## Sc$_2$CuS$_3$Se in P$\bar{6}$m2, Sb$_{Se}$, 1 in 4
PET-OMat-S (machine-learned potential) results
remark: doubtful: it includes the strain energy of another functional's geometry
substitution energy: 2.4 eV

## WMoSe4 in P-6m2, Ta substituting for W, 1 in 4
r²SCAN results
remark: doubtful: it includes the strain energy of another functional's geometry
substitution energy: -0.8 eV

## TaSiC$_2$ in P3m1, N$_{C}$ (next to 1 Si and 3 Ta), 1 in 16
PBEsol results
substitution energy: -2.1 eV

## ScInSi$_2$O$_7$ in C2, Zn$_{In}$, 1 in 4
PBEsol results
substitution energy: 2.8 eV

## Cu$_3$Sn in P6$_3$/mmc, Bi$_{Sn}$, 1 in 6
PBEsol results
substitution energy: 0.9 eV

## SiSSe, Bi$_{Se}$ in a sheet, 1 in 12
PBE+D3(BJ) results
remark: doubtful: it includes the strain energy of another functional's geometry
substitution energy: 2.3 eV

## Ta$_2$W$_2$Se$_5$Te$_3$ in P3m1, As$_{Se}$ (site 2 of 5), 1 in 15
optB88-vdW results
substitution energy: 1.6 eV

## RuNiSi$_4$ in P4/mmm, Mn$_{Ru}$, 1 in 4
PET-OMat-S (machine-learned potential) results
substitution energy: 0.7 eV

## HfZr$_3$CN$_3$ in P3m1, B$_{C}$, 1 in 4
r²SCAN results
substitution energy: 1.5 eV

## TaMoS$_2$Se$_2$ in P$\bar{6}$m2, Nb$_{Ta}$, 1 in 4
optB88-vdW results
substitution energy: 0.0 eV

## tetragonal scheelite BiVO$_4$ in I4$_1$/a, Mg$_{Bi}$, 1 in 4
PET-OMAD-S (machine-learned potential) results
substitution energy: -1.1 eV

## HfZrSe2Te2 in P-3m1, In substituting for Hf, 1 in 4
PET-OMat-S (machine-learned potential) results
remark: doubtful: it includes the strain energy of another functional's geometry
substitution energy: 2.6 eV

## tetragonal PtS, P$_{S}$, under -0.75% of biaxial strain in the (001) plane, 1 in 16
PBE results
remark: doubtful: it includes the strain energy of another functional's geometry
substitution energy: 0.1 eV

## Si$_7$C in P$\bar{1}$, N$_{C}$, 1 in 4
PET-OMAD-S (machine-learned potential) results
substitution energy: -1.1 eV

## InGaAlBSb$_4$ in Cm, Pb$_{Ga}$, 1 in 4
PBE results
substitution energy: 0.9 eV

## ScInAl2O6 in P-3m1, Ge substituting for Al, 1 in 6
PBE results
remark: doubtful: it includes the strain energy of another functional's geometry
substitution energy: 5.3 eV

## W3Ge2Si4 in C2/m, Al substituting for Si (next to 2 Ge, 3 Si and 5 W), 1 in 12
PBE results
substitution energy: 0.0 eV

## AlB2-type MgB$_2$, Ga$_{Mg}$, 1 in 8
PBE results
substitution energy: 1.3 eV

## HfZrTiN$_3$ in P3m1, P$_{N}$ (next to 3 Ti and 3 Zr), 1 in 12
PBEsol results
substitution energy: 3.2 eV

## BN in P$\bar{6}$m2, C$_{N}$ (site 2 of 2), 1 in 18
PBEsol results
remark: doubtful: it includes the strain energy of another functional's geometry
substitution energy: 4.6 eV

## AlCu in R$\bar{3}$m, Ag$_{Cu}$, 1 in 16
LDA results
substitution energy: 0.2 eV

## InAl$_3$O$_6$ in R3, Ge$_{Al}$ (site 1 of 3), 1 in 12
PBEsol results
substitution energy: 5.7 eV

## InAl$_5$Sb$_6$ in P2, Hg$_{Al}$ (site 3 of 3), 1 in 10
MACE-MPA-0 (machine-learned potential) results
substitution energy: 0.6 eV

## CdSc$_2$O$_4$ in R3m, In$_{Cd}$ (4-fold site), 1 in 4
PBEsol results
substitution energy: 0.6 eV

## Sb$_4$Se$_3$Te$_3$, Bi$_{Se}$ (site 3 of 3) in a sheet, 1 in 6
SCAN results
remark: doubtful: it includes the strain energy of another functional's geometry
substitution energy: 1.3 eV

## Zn2SeS in P-4m2, P substituting for S, 1 in 8
PBE results
remark: doubtful
substitution energy: 2.1 eV

## RuCo$_3$GeSi$_3$ in R3, Fe$_{Ru}$, 1 in 4
r²SCAN results
remark: doubtful: it includes the strain energy of another functional's geometry
substitution energy: 0.7 eV

## MgZn$_2$O$_3$ in R3, Cu$_{Zn}$ (site 2 of 2), 1 in 8
MACE-MPA-0+D3(BJ) (machine-learned potential) results
substitution energy: 2.4 eV

## CuInS$_2$ in P6$_3$/mmc, Ge$_{In}$, 1 in 8
PBE results
remark: doubtful: it includes the strain energy of another functional's geometry
substitution energy: 1.3 eV

## WSnSe$_4$ in P$\bar{6}$m2, Ta$_{W}$, 1 in 4
MACE-MPA-0 (machine-learned potential) results
remark: doubtful: it includes the strain energy of another functional's geometry
substitution energy: -1.0 eV

## WMoP2Cl2 in P3m1, O substituting for Cl (next to 3 Mo), 1 in 8
PBE+D3(BJ) results
substitution energy: -1.4 eV

## Cu3CdAl8 in Cmmm, Au substituting for Cu (site 2 of 2), 1 in 6
PBEsol results
substitution energy: -0.8 eV